Calculated properties

Within BEEF-vdW on rescaled rev-vdW-DF2 geometries, atomic O on the Co/Si-terminated CoSi(100) surface (1.3 O atoms/nm², most stable site) (remark: the same calculation in rev-vdW-DF2 missed its lab check on pure metals; the clean slab may be magnetic) is found to have a ΔE_ads for H2O(g) + * → O* + H2(g) (negative if exothermic) of -0.33 eV. Within ωB97M-V//ωB97X-D3(BJ), the gas-phase dissociation AsH2(OtBu) → AsH(OtBu) + H (remark: not checked against measurements) is found to have a ΔE_diss(0 K) of 2.88 eV. the third transition state in the aqueous cleavage of the Ta-O bond of TaO(OH)2-OTaO(OH)2 (a cluster model of Ta2O5) by HF with H3O⁺ (3 further explicit waters, etchant at 1 mol/L, its parts already together, a path on which the metal first binds the new group; at this point: Ta-O breaks) was studied in B3LYP-D4/C-PCM, where its d(Ta–O) for the bond to the leaving group equals 3.164 Å and its imag. freq. (abs. value) equals 81 1/cm. Within PW6B95-D3(BJ)//ωB97X-D3(BJ), the gas-phase adduct of ZrCl4 with SiH3N(CH3)2 preceding ligand exchange to Zr(N(CH3)2)Cl3 and SiH3Cl (singlet) (remark: not checked against measurements) is found to have a relative enthalpy at 298 K (vs. separated reactants) of -72.8 kJ/mol.